According to PET-MAD-S 1.6 (machine-learned potential), RbHg₂InTe₄ in #23 has a ΔHf of -0.56 eV per atom.
At the HSEsol level, Mg₂SbAsTe₄Br₂ in #8 shows a computed Eg of 1.51 eV.
At the rSCAN level, Rb₂MgMnF₆ in #123 (remark: not the ground state) shows a magnetic moment per atom of 0.50 μ_B/atom.
At the r²SCAN level, Ag_Nb (site 1 of 2) in NbRh in #51 (1 in 12) shows a unit-cell edge length a of 13.70 angstrom, a b lattice parameter of 2.846 angstrom, a c-axis lattice parameter of 4.807 angstrom, an average of the 12 shortest interatomic distances from the doping site of 2.806 angstrom and an atomic volume change ΔΩ/Ω0 of -0.184 %.
At the MVS level, the RbAuSeS₂ (100) surface in #15 (9.1 Å film) (remark: doubtful: the cells may differ in a second way, such as a distortion that only some of them made, so their differences needn't come from the stated change) shows an electron affinity (EA) of 2.95 eV.
According to PBEsol, Pt_Co⁰ (site 2 of 2) in Co₂PtNi₂Al₅ in #99 (40-atom cell) has a density of states N(E) averaged over approximately EF ± 0.4 eV of 0.456 states/eV per atom, a spin polarization near the Fermi level of 2.35 % and a largest atomic spin magnetic moment of 0.245 Bohr magnetons.
At the MACE-MPA-0 (machine-learned potential) level, Zr₅Al₃ in #69 shows a θD^el of 343.3 K.
According to HSE06, Co_Cu in AgCuAl₆ in #225 (1 in 4) has a density of states N(E) averaged over approximately EF ± 0.4 eV of 0.339 states/eV per atom.
According to r²SCAN, HfTi₂Al₄ in #139 has a unit-cell edge length a of 6.656 angstrom, a c-axis lattice parameter of 5.353 angstrom, a mass density of 5.351 g/cm3, a mean NN distance of 2.661 angstrom and a minimum nearest-neighbour distance of 2.601 angstrom.
At the HSE12 level, the MgPbF₆ (112̄0) surface in #148 (10.6 Å film) shows a computed Eg of 5.26 eV.
At the vdW-DF level, Si_Ru in ruthenium diboride in #59 (25% Si) shows a density of states N(E) averaged over approximately EF ± 0.4 eV of 0.337 states/eV per atom.
According to PBEsol, Br_Te in ScPd₅Te in #123 (1 in 4) has a density of states N(E) averaged over approximately EF ± 0.4 eV of 0.394 states/eV per atom.
At the PBEsol+SOC level, FeCo₄Pt in #191 shows a magnetic moment per atom of 1.61 μ_B/atom.
At the AM05 level, Ta_Mn⁰ in Ta₃Mn in #223 (32-atom cell, Mn-rich) (remark: doubtful: it includes the strain energy of another functional's geometry) shows a formation energy of 0.54 eV.
At the r²SCAN level, CdIn₄Sn₄ in #8 shows a density of states N(E) averaged over approximately EF ± 0.4 eV of 0.474 states/eV per atom.
At the PBEsol level, Ba₂LaRh in #129 shows a K0 of 20 GPa.
According to r²SCAN, Zn substituting for Al in Pd2Au2Al in I4/mmm (1 in 5) has a unit-cell edge length a of 2.930 angstrom, a c-axis lattice parameter of 18.16 angstrom, an average of the 8 shortest interatomic distances from the doping site of 2.591 angstrom and an atomic volume change ΔΩ/Ω0 of -0.133 %.
According to TM, the RuCuGa₂ (110) surface in #123 (6.6 Å film) has a work function φ of 4.74 eV.
According to optB88-vdW, a 2D form of Ni₅AsTe₂ in #139 (2 layers) has a density of states N(E) averaged over approximately EF ± 0.2 eV of 0.753 states/eV per atom.
At the PBEsol level, La₂Cu₂Al₃Ga₃ in #5 shows a ΔHf of -0.56 eV per atom.
According to HSE06, ScPd7P2 in I4/mmm has a density of states N(E) averaged over approximately EF ± 0.4 eV of 0.290 states/eV per atom.
According to PBEsol+DMFT, Rh_V⁰ in Mg₂VRh₅B₂ in #127 (40-atom cell) has a largest paramagnetic-state d-shell local moment at long times of 0.455 Bohr magnetons and a maximum instantaneous local moment of a d shell of 1.883 Bohr magnetons.
According to HSE06, Te_Sb (next to 3 Al and 1 Ga) in Ga₆AlAs₅Sb₂ in #1 (1 in 6) (remark: doubtful: it includes the strain energy of another functional's geometry) has a substitutional energy of 0.38 eV.
According to r²SCAN, the TaRh₂Ni (100) surface in #139 (5.8 Å film) has a γ_surf of 2.63 J/m^2.